Calculated properties

RhSrO6I (P312) was studied in DFT (r2SCAN), where its min. optical phonon freq. at Γ (imag. as negative) equals 128.7 cm-1. Within HSE06+D3(BJ), N2S3O (Cc) (at 2 GPa) is found to have a min. optical phonon freq. at Γ (imag. as negative) of 75.79 cm-1. SnK2Br4 (C2/m) was studied in DFT (r2SCAN), where its min. optical phonon freq. at Γ (imag. as negative) equals 32.25 cm-1. PbGa2CdAs4 (I-42m) was studied in DFT (LDA), where its min. optical phonon freq. at Γ (imag. as negative) equals 54.22 cm-1. Within DFT (r2SCAN), NiCoPt2 (C2/m) is found to have a min. optical phonon freq. at Γ (imag. as negative) of 117.7 cm-1. Within DFT (r2SCAN), BiInAg2Cl6 (R3) is found to have a min. optical phonon freq. at Γ (imag. as negative) of 38.74 cm-1, a ⟨ε∞⟩ of 4.161, a mean long-wavelength refractive index of 2.040 and a birefringence Δn (ne − no) of -0.018. Within DFT (PBEsol), Pt2CsSe3 (R-3m) is found to have a min. optical phonon freq. at Γ (imag. as negative) of 34.38 cm-1, an average κL at 300 K of 1.713 W/mK, a κL perpendicular to c at 300 K of 2.401 W/mK, a lattice thermal conductivity κL along c at 300 K of 0.337 W/mK and a mean phonon thermal conductivity κph at 300 K, excluding phonon-isotope scattering of 1.778 W/mK. Experiment gives Mg2GeO4 (spinel, Fd-3m) a refractive index of 1.768 (at 589 nm). Within DFT (PBEsol), Mg2GeO4 (magnesium orthogermanate) (Imma) is found to have a min. optical phonon freq. at Γ (imag. as negative) of 149.9 cm-1, a ⟨ε∞⟩ of 3.440, an average κL at 300 K of 18.43 W/mK, a mean phonon thermal conductivity κph at 300 K, excluding phonon-isotope scattering of 18.84 W/mK and a mean long-wavelength refractive index of 1.855.